Simulation summary

mBJ predicts that Y2GeO5 (C2/c, #15) has a calculated smallest direct gap of 6.429 eV.

PBE+D3(BJ) predicts that CdSn3Zn2O6 (P4mm, #99) has a calculated band gap Eg of 0.24 eV.